First-principles data

BaZn₂O₃ (space group Immm, No. 71) by DFT-r2SCAN -> max. principal κL (300 K, BTE, r2SCAN) 4.31 W m-1 K-1
AgGaSnSiP₄ (space group P4̄2c, No. 112) by DFT-r2SCAN -> max. principal κL (300 K, BTE, r2SCAN) 15.33 W m-1 K-1, r2SCAN lattice thermal conductivity for 50 nm grains normalized to the bulk value at 300 K 22 %
MgBe₂Cl₆ (space group Pbcn, No. 60), temperature: 300 by DFT-r2SCAN -> max. principal κL (300 K, BTE, r2SCAN) 1.17 W m-1 K-1, direction-averaged phonon thermal conductivity of the isotopically pure crystal at 300 K from the Boltzmann transport equation with r2SCAN 0.92 W m-1 K-1, four-phonon (4ph) share of scattering among the phonons responsible for heat transport at 300 K from the Peierls–Boltzmann equation in r2SCAN 19.3 %, r2SCAN BTE mean free path Λ50 at 50% thermal conductivity accumulation at 300 K 2.8 nm, a-axis lattice thermal conductivity at 300 K (r2SCAN, phonon BTE) 0.73 W m-1 K-1, BTE-calculated b-direction phonon thermal conductivity κph at 300 K in r2SCAN 0.83 W m-1 K-1
GeB₄O₈ (space group C2, No. 5), temperature: 300 by DFT-r2SCAN -> max. principal κL (300 K, BTE, r2SCAN) 52.11 W m-1 K-1, direction-averaged phonon thermal conductivity of the isotopically pure crystal at 300 K from the Boltzmann transport equation with r2SCAN 42.35 W m-1 K-1, four-phonon (4ph) share of scattering among the phonons responsible for heat transport at 300 K from the Peierls–Boltzmann equation in r2SCAN 5.6 %, r2SCAN BTE mean free path Λ50 at 50% thermal conductivity accumulation at 300 K 179.6 nm, a-axis lattice thermal conductivity at 300 K (r2SCAN, phonon BTE) 50.93 W m-1 K-1, BTE-calculated b-direction phonon thermal conductivity κph at 300 K in r2SCAN 35.79 W m-1 K-1